Task: estimate the HSE result for trigonal Cs₂CeI₆ [No. 164].
Answer: volume 49 Å³/atom

Task: estimate the GGA-PBEsol result for Sn on the Sc site in hexagonal ScTe (scandium monotelluride) [No. 194] (6.25% Sn substitution).
Answer: density of states within about 0.4 eV of the Fermi level 0.605 states/eV per atom

Experimentally, undoped In2O3 (corundum type, R-3c) has a band gap of 3.0 eV (approximate).
Q: What does HSE give for Se on the In site in corundum-type indium sesquioxide (on 1 of 16 sublattice sites)?
A: The calculated widest gap near the Fermi level is 2.064 eV and the calculated gap between filled and empty levels is 0.000 eV.

Q: What does r2SCAN+SOC give for cubic VMnAl₂ [No. 216]?
A: The hole mass (harmonic mean over directions) is 0.488 m_e.

Q: What does AM05 give for a neutral Co-on-Hf antisite defect (6-fold site) in orthorhombic Hf₃Co₄Si₄ [No. 71] (33-atom simulation cell)?
A: The density of states within about 0.4 eV of the Fermi level is 0.703 states/eV per atom, the spin polarisation near the Fermi level is -3.35 %, the net spin moment of the cell is 1.299 μB and the largest spin moment on one atom is 0.891 μB.

Q: What does r2SCAN+D3(BJ)-ATM give for O on the N site in trigonal Ti₂N (dititanium nitride) [No. 164] (on 1 of 9 sublattice sites)?
A: The density of states within about 0.4 eV of the Fermi level is 0.721 states/eV per atom.

Task: estimate the optPBE-vdW result for the orthorhombic RhPtGe₂ (010) surface [No. 31] (d_slab = 16.6 Å).
Answer: work function 4.9 eV

Q: What does r²SCAN give for the (001) surface of ZrSi2O6 [C2/c] (10.2 Å film)?
A: The surface energy is 1.6 J/m2.

Q: What does LDA give for monoclinic Sn₂GeZnO₄ [No. 6]?
A: The calculated band gap is 0.0 eV.

Q: What does MEAM (force field) give for VPd [Pnma]?
A: The bulk modulus is 217 GPa.

Q: What does MACE-MPA-0 (machine-learned potential) give for tetragonal CaFeCoC₂ [No. 119]?
A: The bulk modulus is 109 GPa.

Q: What does r2SCAN+rVV10 give for a (110)-oriented surface of monoclinic SrN (strontium mononitride) [No. 12] (d_slab = 9.0 Å)?
A: The work function is 2.3 eV.

Q: What does GGA-PBEsol give for the cubic WMnFeAl (110) surface [No. 216] (d_slab = 8.2 Å)?
A: The mean distance to the nearest neighbour is 2.454 Å, the distance between the film's outermost nuclei is 6.522 Å and the shortest distance between two atoms is 2.414 Å.

When Ag2ZnSiS4 (Pc) is measured, the optical gap is 3.28 eV.
Q: What does DD-RSH-CAM give for Ag2ZnSiS4 [Pc]?
A: The calculated widest gap near the Fermi level is 3.474 eV and the calculated gap between filled and empty levels is 3.474 eV.

Task: estimate the r²SCAN result for As on the N site (next to 1 Al and 3 In) in rhombohedral InAlN₂ [No. 160] (on 1 of 16 sublattice sites).
Answer: lattice constant a 3.346 Å, lattice constant c 33.55 Å, mean distance from the doped site to its 4 nearest neighbours 2.343 Å and change in volume per atom 4.790 %

Task: estimate the LDA result for orthorhombic Mg₂InAsN₄ [No. 31] (remark: doubtful: it includes the strain energy of another functional's geometry).
Answer: formation energy -0.6 eV/atom

Task: estimate the GGA-PBEsol result for a neutral Sc-on-Pd antisite defect (next to 3 Al, 6 Pd and 5 Sc) in trigonal Sc₂Pd₃Al [No. 164] (48-atom simulation cell).
Answer: density of states within about 0.4 eV of the Fermi level 0.625 states/eV per atom

Task: estimate the HSE result for Co on the Ni site in cubic MgScNi₄ [No. 216] (on 1 of 16 sublattice sites) (remark: doubtful: it includes the strain energy of another functional's geometry).
Answer: substitution energy -0.4 eV

In experiments on ZnSe (F-43m), the formation enthalpy is -163 kJ/mol (298 K).
Task: estimate the vdW-DF-cx result for ZnSe [P42/mnm].
Answer: formation energy -0.6 eV/atom

Task: estimate the r²SCAN result for orthorhombic LaRu₂B₂ [No. 70].
Answer: formation energy -0.6 eV/atom

Task: estimate the PET-MAD-S 1.6+D3(BJ) (machine-learned potential) result for monoclinic AsP₅ [No. 8].
Answer: volume 20 Å³/atom

Q: What does AM05 give for a neutral vacancy on the Zn sublattice (site 2 of 3) in monoclinic MgHgZn₃Te₅ [No. 8] (supercell size: 30 atoms, reference: pure elements) (remark: doubtful: it includes the strain energy of another functional's geometry)?
A: The formation energy is 2.4 eV.

Q: What does r2SCAN+D3(BJ) give for monoclinic HfSnS₂Te₂ [No. 10]?
A: The density of states within about 0.2 eV of the Fermi level is 0.152 states/eV per atom.

Q: What does HSE give for tetragonal BaGa₂Ge₂ [No. 139]?
A: The calculated band gap is 0.0 eV.

Task: estimate the r²SCAN result for a (010)-oriented surface of monoclinic TaO₂ (tantalum(IV) oxide) [No. 14] (d_slab = 9.6 Å).
Answer: ionization potential 4.7 eV

Q: What does GGA-PBEsol give for a neutral vacancy on the Ba sublattice (3-fold site) in monoclinic Ba₃Sc₂Bi₄ [No. 12] (supercell size: 27 atoms, reference: pure elements) (remark: doubtful)?
A: The formation energy is 3.4 eV.

Q: What does HSE give for BeP2 [C2/c] (remark: doubtful: it includes the strain energy of another functional's geometry)?
A: The formation energy is -0.4 eV/atom.

Task: estimate the PET-MAD-S 1.6 (machine-learned potential) result for tetragonal Cd₂ZnSeTe₂ [No. 119].
Answer: volume 31 Å³/atom

Q: What does r2SCAN+D3(BJ) give for Pb on the Cu site (site 2 of 2) in rhombohedral Cu₂SnCl₆ [No. 146] (on 1 of 8 sublattice sites)?
A: The calculated widest gap near the Fermi level is 1.949 eV and the calculated gap between filled and empty levels is 0.175 eV.

Q: What does vdW-DF-cx give for the monoclinic BaAg₂SiSe₂Te₂ (100) surface [No. 5] (d_slab = 7.3 Å) (remark: doubtful: it includes the strain energy of another functional's geometry)?
A: The surface energy is 0.4 J/m2.

Q: What does r2SCAN+SOC give for Se on the S site (site 1 of 4) in trigonal Hf₂ZrNbS₈ [No. 164] (on 1 of 24 sublattice sites) (remark: doubtful: it includes the strain energy of another functional's geometry)?
A: The substitution energy is 0.5 eV.

Q: What does HISS give for the hexagonal Zr₂Sn (11-20) surface [No. 194] (d_slab = 10.0 Å) (remark: doubtful)?
A: The density of states within about 0.2 eV of the Fermi level is 0.442 states/eV per atom.